| compound | space group | system | method | remark | result |
|---|---|---|---|---|---|
| RuNi | P3m1 | Cu substituting for Ni (site 3 of 4), 6.25% Cu | optB88-vdW | - | mean density of states in a window of roughly ±0.4 eV centred on E_F 1.305 states/eV per atom |
| NiSrSi | P4/nmm | V_{Ni} (q = 0), 24-site supercell | rMS-RPBEl | - | mean density of states in a window of roughly ±0.4 eV centred on E_F 0.595 states/eV per atom |
| Al7Ag5 | Cmmm | - | MS1 | - | mean density of states in a window of roughly ±0.4 eV centred on E_F 0.303 states/eV per atom |
| UCo3 | C2/m | Rh substituting for Co (site 1 of 3), 1 in 27 | r²SCAN+rVV10 | - | mean density of states in a window of roughly ±0.4 eV centred on E_F 1.437 states/eV per atom |
| SbAs2Se6 | C2/c | - | r2SCAN | - | mean density of states in a window of roughly ±0.4 eV centred on E_F 0.307 states/eV per atom |
| Zn5Au6Mg | C2/m | V_{Zn} (q = 0) (site 1 of 3), 24-site supercell | HSE06 | doubtful | mean density of states in a window of roughly ±0.4 eV centred on E_F 0.207 states/eV per atom |
| LaNiAl | P21/c | Zn substituting for Al, 1 in 8 | optPBE-vdW | - | mean density of states in a window of roughly ±0.4 eV centred on E_F 0.734 states/eV per atom |
| ZnPd2Ti | I4/mmm | - | WC | doubtful: the average over energy may be far from the value at the Fermi level itself, and can even change the other way | mean density of states in a window of roughly ±0.4 eV centred on E_F 0.759 states/eV per atom |
| Ni4ZrHf | F-43m | V_{Zr} (q = 0), 24-site supercell | HSE06 | - | mean density of states in a window of roughly ±0.4 eV centred on E_F 0.538 states/eV per atom |
| Sn4PdIr2 | R-3m | Zn_{Sn} (6-fold site), 1 out of 16 | optB88-vdW | - | mean density of states in a window of roughly ±0.4 eV centred on E_F 0.445 states/eV per atom |
| AlNiCoFe | F-43m | Ru_{Co}, 1 out of 8 | HSE12s | - | mean density of states in a window of roughly ±0.4 eV centred on E_F 0.100 states/eV per atom; near-E_F spin polarization 89.93 %; largest atomic spin magnetic moment 3.654 Bohr magnetons |
| SrAg5 | F-43m | neutral O interstitial, 24-atom cell | HSE06 | - | mean density of states in a window of roughly ±0.4 eV centred on E_F 0.272 states/eV per atom |
| In8Cu4Ca | C2/m | V_{In} (q = 0) (site 1 of 4), 26-site supercell | HSE06 | - | mean density of states in a window of roughly ±0.4 eV centred on E_F 0.276 states/eV per atom |
| BiSc4Se2 | P21/m | Sn_{Bi}, 1 out of 4 | PBEsol | - | mean density of states in a window of roughly ±0.4 eV centred on E_F 0.668 states/eV per atom |
| VTi3Hf3N7 | R3m | - | SOGGA11 | - | mean density of states in a window of roughly ±0.4 eV centred on E_F 0.439 states/eV per atom |
| GaMnTiC | P-6m2 | V_{C} (q = 0), 32-site supercell | PBEsol | - | mean density of states in a window of roughly ±0.4 eV centred on E_F 0.678 states/eV per atom; near-E_F spin polarization -13.19 %; net spin magnetisation per cell 9.246 Bohr magnetons; largest atomic spin magnetic moment 1.213 Bohr magnetons |